First-principles data

formula & symmetry & case & method & remark & result & measured \\
\hline
As$_3$Ge$_2$Hg$_2$P & P1, no. 1 & - & SevenNet-l3i5 (machine-learned potential) & - & transverse speed of sound in a polycrystal 1.693 km/s; elastic Debye temperature 192.1 K & - \\
PtS$_6$SnTi & R3, no. 146 & +1% biaxial strain in the (0001) plane & r²SCAN+D3(BJ) & - & hole mass (harmonic mean over directions) 0.936 m_e; energy relative to the unstrained cell 1.807 meV/atom; mean in-plane stress, positive in tension 1.478 GPa & - \\
Pt$_5$SbSc & P4/mmm, no. 123 & at 1.5 GPa & DFT-LDA & - & density of states within about 0.2 eV of the Fermi level 0.169 states/eV per atom & - \\
AgNiCuAl & Pmmm & - & optPBE-vdW & - & density of states within about 0.2 eV of the Fermi level 0.451 states/eV per atom; mean Fermi velocity 5.903 10⁵ m/s & - \\
HgMgO$_6$Sn$_2$ & R3, no. 146 & - & MS1 & - & formation energy -1.65 eV per atom & - \\
CSe$_8$Si$_3$ & C2, no. 5 & - & r2SCAN meta-GGA & - & mean electron effective mass 0.92 electron masses & - \\
Cd$_3$Cl$_3$P & Pm, no. 6 & - & GGA-PBEsol & - & hole mass (harmonic mean over directions) 0.334 m_e; shear modulus (Hill average) 7.07 GPa; Young's modulus (Hill average) 18.83 GPa; Poisson's ratio (Hill average) 0.332; longitudinal speed of sound in a polycrystal 2.744 km/s & - \\
ClO$_3$RbU & P2$_1$/m, no. 11 & +1% uniaxial strain along [100] & SG4 & - & mean electronic relative permittivity 3.523; long-wavelength refractive index (mean over directions) 1.877 & - \\
cubic O$_2$Zn & - & +3% uniaxial strain along [110] & r2SCAN meta-GGA & - & median energy of the optical transitions 9.950 eV; energy relative to the unstrained cell 4.702 meV/atom; uniaxial stress, positive in tension 5.209 GPa & - \\
MgGeO2 & I4mm & - & rev-vdW-DF2 & - & mean electron effective mass 0.69 electron masses & - \\
CHfTi & P4/nmm, no. 129 & - & SCAN+rVV10 & - & volume 12.7 Å³ per atom & - \\
ScSbSe3 & - & sheet & DFT-LDA & - & lowest optical phonon at the zone centre (negative if imaginary) 60.76 cm⁻¹ & - \\
O$_6$TiW$_2$ & P$\bar{6}$m2, no. 187 & - & TM & doubtful: it includes the strain energy of another functional's geometry & formation energy -2.11 eV per atom & - \\
COY & C2/m, no. 12 & - & r2SCAN meta-GGA & - & hole mass (harmonic mean over directions) 2.126 m_e & - \\
CSnTaZr & P$\bar{3}$m1, no. 164 & - & LAK & - & density of states within about 0.4 eV of the Fermi level 0.357 states/eV per atom & - \\
AgAuIn$_5$Ni$_5$ & Cm, no. 8 & - & SevenNet-l3i5 (machine-learned potential) & - & formation energy -0.10 eV per atom & - \\
rhombohedral S & R$\bar{3}$, no. 148 & - & DD-r²SCANH & - & calculated band gap 4.11 eV & S (orthorhombic, Fddd): band gap = 2.6 eV \\
As$_2$In$_2$SSeZn$_2$ & Pm, no. 6 & +2.25% shear strain between [100] and [010] & r2SCAN meta-GGA & - & median energy of the optical transitions 4.691 eV; energy relative to the unstrained cell 0.726 meV/atom; shear stress 0.408 GPa & - \\
PdSeTe & P$\bar{3}$m1, no. 164 & - & rVV10 & - & volume 23.5 Å³ per atom & - \\
CuNi$_2$Sn$_4$ & R$\bar{3}$m, no. 166 & - & r2SCAN meta-GGA & - & formation energy -0.13 eV per atom & - \\
Al$_2$Ga$_2$Lu & I4/mmm, no. 139 & -1% biaxial strain in the (001) plane & GGA-PBEsol & - & volume 18.0 Å³ per atom & - \\
AlTaTi$_2$ & P4/mmm, no. 123 & - & MACE-MPA-0 (machine-learned potential) & - & volume 17.0 Å³ per atom & - \\
Al$_2$CuTi$_2$ & R3m, no. 160 & +2% uniaxial strain along [0001] & r2SCAN meta-GGA & - & mean transverse strain -0.447 % & - \\
GeS & Amm2 & on the lattice of SnS & r²SCAN+rVV10 & - & mean distance to the nearest neighbour 2.469 Å; mean distance from the Ge site to its first shell of neighbours 2.521 Å & - \\
SSeSi & Pm, no. 6 & - & DFT-LDA & - & volume 21.7 Å³ per atom & - \\
CaTiO3 & P4mm & - & GW (G₀W₀@PBEsol) & - & calculated smallest direct gap 4.761 eV & CaTiO3 (orthorhombic perovskite, Pnma): smallest direct gap = 3.5 eV (Gamma-Gamma, approximate) \\
PTa & P$\bar{6}$2m, no. 189 & - & AM05 & - & formation energy -0.35 eV per atom & - \\
δ′-NNb & P6$_3$/mmc, no. 194 & - & BLYP & - & density of states within about 0.2 eV of the Fermi level 0.219 states/eV per atom; mean Fermi velocity 4.099 10⁵ m/s & - \\
Cl$_4$FrK$_2$Rb & P2/m, no. 10 & - & PET-MAD-S 1.6 (machine-learned potential) & - & lowest optical phonon at the zone centre (negative if imaginary) 39.60 cm⁻¹ & - \\
KSbSr & P4/nmm, no. 129 & - & HSE06 hybrid DFT & - & mean electron effective mass 0.23 electron masses & - \\
MgTe & F$\bar{4}$3m, no. 216 & +1% biaxial strain in the (110) plane, other dimensions held & GGA-PBEsol & without LO-TO splitting & highest zone-center phonon frequency 232 cm⁻¹ & unstrained MgTe (phase not stated): zone-centre TO phonon = 235 cm⁻¹ (300 K, Raman spectroscopy) \\
F$_2$TeTh & Pmmn, no. 59 & - & SevenNet-l3i5 (machine-learned potential) & doubtful: it relaxed to a cell whose proportions differ from the given one's by over 8% & bulk modulus 92 GPa & - \\